DFT results

r2SCAN run on Ir4RhW [Cmmm, No. 65] finished: Im ε_inter at ħω = 0.5 eV = 108, Im ε_inter at ħω = 0.75 eV = 93, Im ε_inter at ħω = 1 eV = 72, Im ε_inter at ħω = 1.25 eV = 54, Im ε_inter at ħω = 1.5 eV = 47, Im ε_inter at ħω = 2 eV = 47